First-principles data

Crystal  Symmetry  Case  Theory  Remark  Result
MoN  P63/mmc  -  PW91  -  density of states within about 0.2 eV of the Fermi level 0.381 states/eV per atom
NiAs-type NiSb  -  +1% biaxial strain parallel to (0001)  GGA-PBEsol  -  density of states within about 0.2 eV of the Fermi level 0.538 states/eV per atom; mean Fermi velocity 5.881 10⁵ m/s; energy relative to the unstrained cell 2.153 meV/atom; mean in-plane stress, positive in tension 2.004 GPa
Y2PtZn  P4/mmm, No. 123  -  GGA-PBEsol  -  density of states within about 0.2 eV of the Fermi level 0.607 states/eV per atom; mean Fermi velocity 4.557 10⁵ m/s; shear modulus (Hill average) 39.25 GPa; Young's modulus (Hill average) 102.3 GPa; elastic constant C11 139.7 GPa; elastic constant C12 71.64 GPa
Nb2CN  P4/mmm, No. 123  strained +1.5% in shear between [001] and [110]  r2SCAN+rVV10  doubtful: the differences between the cells may be largely numerical noise or rounding  density of states within about 0.2 eV of the Fermi level 0.432 states/eV per atom
Ni2AuSn  P4/mmm  -  GGA-PBE  -  density of states within about 0.2 eV of the Fermi level 0.630 states/eV per atom; mean Fermi velocity 3.647 10⁵ m/s; shear modulus (Hill average) 40.81 GPa; Young's modulus (Hill average) 112.0 GPa; elastic constant C11 219.3 GPa; elastic constant C12 87.60 GPa
Fe6AgNi  P-6m2, No. 187  -  LDA (VWN)  -  density of states within about 0.2 eV of the Fermi level 1.583 states/eV per atom; spin polarisation near the Fermi level 25.13 %; largest spin moment on one atom 1.531 μB
BaTaO3  Pm-3m  -  GGA-PBEsol  -  density of states within about 0.2 eV of the Fermi level 0.226 states/eV per atom; shear modulus (Hill average) 103.5 GPa; Young's modulus (Hill average) 263.5 GPa; elastic constant C11 376.0 GPa; elastic constant C12 103.1 GPa; elastic constant C44 85.85 GPa
AgCu4NiSn2  Amm2, No. 38  -  GGA-PBEsol  -  density of states within about 0.2 eV of the Fermi level 0.383 states/eV per atom
CuAlO2  P3m1, No. 156  -  AM05  doubtful  density of states within about 0.2 eV of the Fermi level 0.234 states/eV per atom
Sc2ZnSn  P4/mmm, No. 123  in the unit cell of Sc2ZnPb  PW91+SOC  -  density of states within about 0.2 eV of the Fermi level 0.617 states/eV per atom; mean Fermi velocity 3.127 10⁵ m/s
HfZr4C2N3  R-3m, No. 166  +2.4% uniaxial strain parallel to [0001]  GGA-PBE  -  density of states within about 0.2 eV of the Fermi level 0.260 states/eV per atom; energy relative to the unstrained cell 8.192 meV/atom; uniaxial stress, positive in tension 8.790 GPa
NbTaC2  P4/mmm  -  LAK  -  density of states within about 0.2 eV of the Fermi level 0.327 states/eV per atom; mean Fermi velocity 8.927 10⁵ m/s